Q: What does r²SCAN+rVV10 give for Ag(111) on Al-ended Ti3AlC2(0001) (312 MAX structure)?
A: The reversible work per unit area to separate the interface into two free surfaces is 2.39 J m-2, the Wad (capped at 2γ_metal) is 2.39 J m-2, the Young's contact angle is 22 ° and the equilibrium interface separation deq is 2.19 Å.

Q: What does r²SCAN+rVV10 give for Ta(110) on N-ended TaN(11−21) (ε-TaN structure) (remark: this method failed its lab check)?
A: The reversible work per unit area to separate the interface into two free surfaces is 4.25 J m-2, the Wad (capped at 2γ_metal) is 4.25 J m-2 and the Young's contact angle is 61 °.

Task: estimate the r²SCAN+rVV10 result for manganese(II) oxide (100) [Fm-3m] deposited on zinc gallium telluride (100) [I-4].
Answer: work per unit area to separate the interface into two free surfaces 0.38 J m-2, minimum distance across the interface d_min 2.81 Å and interface dipole potential -1.67 eV

Q: What does r²SCAN+rVV10 give for barium stannate (100) [Pm-3m] deposited on barium zirconate (100) [Pm-3m]?
A: The work per unit area to separate the interface into two free surfaces is 3.11 J m-2, the minimum distance across the interface d_min is 2.03 Å and the interface dipole potential is 1.89 eV.

Task: estimate the r²SCAN+rVV10 result for copper dialuminide (110) [I4/mcm] deposited on yttrium monoselenide (100) [Fm-3m].
Answer: work per unit area to separate the interface into two free surfaces 1.60 J m-2, minimum distance across the interface d_min 2.67 Å and contact potential difference Φ(CuAl2) − Φ(YSe) 1.77 eV

Task: estimate the r²SCAN+rVV10 result for lanthanum (0001) [P63/mmc] deposited on zinc fluoride (100) [P42/mnm] (remark: this method failed a lab check: work of separation).
Answer: work per unit area to separate the interface into two free surfaces 2.69 J m-2

Task: estimate the r²SCAN+rVV10 result for rhodium silicide (110) [P213] deposited on zinc chloride (010) [Pna21] (remark: this method failed a lab check: work of separation).
Answer: work per unit area to separate the interface into two free surfaces 0.61 J m-2

Q: What does r²SCAN+rVV10 give for cobalt (0001) [P63/mmc] deposited on ruthenium diphosphide (010) [Pnnm] (remark: this method failed a lab check: work of separation)?
A: The work per unit area to separate the interface into two free surfaces is 3.12 J m-2.